Computed values

formula; symmetry; system; theory; remark; result; measured
pyrochlore Y2Mn2O7; -; ferromagnetic (001) sheets with alternating magnetization; PBE+U; doubtful: it includes the strain energy of another functional's geometry; energy difference ΔE with respect to the ferromagnetically initialised state 40.42 meV per Mn atom; -
Sr2ZnWO6; P21/c; (001) plane strained biaxially by -0.75%; WC; -; calculated bandgap energy 3.02 eV; -
FeCo3; P4/mmm; -; LDA; doubtful: it includes the strain energy of another functional's geometry; E − E(Pmm2) -3.86 meV/atom; -
GaAlNAs; P3m1; on the lattice of GaAlNP; rev-vdW-DF2; -; DOS near E_F (about ±0.2 eV) 0.136 states/eV per atom; -
MnCl3; -; ultrathin sheet; LDA; doubtful; electron work function 6.64 eV; -
CoAg; P-6m2; -; PBE; doubtful; DOS near E_F (about ±0.2 eV) 0.983 states/eV per atom; -
GaLu3O6; R3; lattice parameters set to GaSc3O6 values; PBEsol; -; effective mass of electrons 0.39 m₀; -
Ni3Sb; P63/mmc; -; LAK; doubtful: it includes the strain energy of another functional's geometry; formation enthalpy 0.00 eV per atom; Ni3Sb (δ, Pmmn): formation enthalpy -75.3 kJ/mol
cubic CoZrF6; Fm-3m; +2% biaxial strain in the (110) plane; PBEsol; -; "DOS near E_F (about ±0.2 eV) 0.924 states/eV per atom; degree of spin polarisation around E_F -100 %; highest spin moment of any atom 2.560 Bohr magnetons; E_strained − E_unstrained 4.604 meV/atom; mean biaxial stress (tension positive) 2.286 GPa"; -
Ni2Si; Fm-3m; -; PBEsol; -; "DOS near E_F (about ±0.2 eV) 0.713 states/eV per atom; Fermi velocity averaged over the Fermi surface 4.319 10⁵ m/s"; -
InNaO; P4/mmm; -; revPBE; -; formation enthalpy -0.92 eV per atom; -
Hg3S2Te; P3m1; lattice parameters set to Cd3S2Te values; PBEsol; -; "isotropic shear modulus μ (Hill approximation) 12.13 GPa; isotropic Young's modulus in the Voigt–Reuss–Hill (VRH) scheme 33.99 GPa; elastic tensor component C11 79.35 GPa; elastic tensor component C12 48.17 GPa; elastic tensor component C13 43.80 GPa; elastic tensor component C33 88.55 GPa"; -